Simulation summary

| compound | symmetry | case | theory | remark | enthalpy of formation [eV per atom] | observed |
|---|---|---|---|---|---|---|
| Ba₂SrTi₃O₉ | Cmmm, no. 65 | - | GGA-PBE | - | -3.08 | - |
| In₅GaTeSe₅ | - | two-dimensional (2D) nanosheet | GGA-PBEsol | - | -0.44 | - |
| Zn₂GeP₂Cl₂ | C2, no. 5 | - | PBEsol+D3(BJ) | doubtful: it includes the strain energy of another functional's geometry | -0.26 | - |
| ordered Zr₀.₅Ti₀.₅Si₂ | Amm2, no. 38 | - | PET-OMAD-S (machine-learned potential) | - | -0.71 | - |
| YAlO3 | R-3c | - | GGA-PBE | - | -3.30 | YAlO3 (perovskite, Pnma): formation enthalpy = -1813.4 kJ/mol, or -3.7589 eV/atom (298 K) |
| ordered Sb₂Se₁.₅Te₁.₅ | P2/m, no. 10 | - | rev-vdW-DF2 | - | -0.19 | - |
| LiSbTe₂ | P4̄2₁m, no. 113 | - | r2SCAN meta-GGA | doubtful: it includes the strain energy of another functional's geometry | -0.46 | - |
| ScTi₂TaO₈ | I4̄, no. 82 | - | GGA-PBEsol | doubtful: it includes the strain energy of another functional's geometry | -3.16 | - |
| Lu₂SO₂ | Ima2, no. 46 | - | r2SCAN meta-GGA | - | -3.28 | - |
| Ta2NbVO10 | Pm | - | revPBE | - | -2.50 | - |
| ordered ZnGe₀.₅Si₀.₅N₂ | Pc, no. 7 | - | MACE-MPA-0 (machine-learned potential) | - | -0.55 | - |
| InNbP₂Br₂ | Pm, no. 6 | two-dimensional (2D) nanosheet, 1 layer | DFT-LDA | doubtful: it includes the strain energy of another functional's geometry | -0.40 | - |
| AuCuSn₂ | Imm2, no. 44 | - | PET-OMat-S (machine-learned potential) | - | -0.12 | - |
| TiPtSe₄ | P3̄m1, no. 164 | - | PBE+D3(BJ) | - | -0.72 | - |
| BiSbTe₃ | P2/m, no. 10 | - | PBEsol+D3 | doubtful: it includes the strain energy of another functional's geometry | -0.17 | - |
| LuSc7Te | P-6 | - | SevenNet-0 (machine-learned potential) | - | -0.29 | - |
| Li₂AgCd | F4̄3m, no. 216 | - | GGA-PBE | doubtful: it includes the strain energy of another functional's geometry | -0.24 | - |
| Fe₅Co₄Ni | P4/mmm, no. 123 | - | r2SCAN meta-GGA | doubtful: it includes the strain energy of another functional's geometry | -0.16 | - |
| GeHf₅N₈ | Pm, no. 6 | - | SCAN | doubtful: it includes the strain energy of another functional's geometry | -1.51 | - |
| TaMoSe₄ | Cm, no. 8 | - | PET-MAD-S 1.6 (machine-learned potential) | doubtful: it includes the strain energy of another functional's geometry | -0.84 | - |
| Na₂HgSn | F4̄3m, no. 216 | - | GGA-PBE | doubtful: it includes the strain energy of another functional's geometry | -0.20 | - |
| cubic Ag2O | Pn-3m | - | GGA-PBE | - | -0.09 | formation enthalpy = -30.54 kJ/mol, or -0.10551 eV/atom (298 K) |
| Bi₂Sb₄Te₅Se₄ | - | two-dimensional (2D) nanosheet | PET-OMAD-S (machine-learned potential) | - | -0.19 | - |
| ordered W₀.₅Mo₀.₅S₁.₅Se₀.₅ | Cm, no. 8 | - | PBE+D3(BJ) | - | -0.89 | - |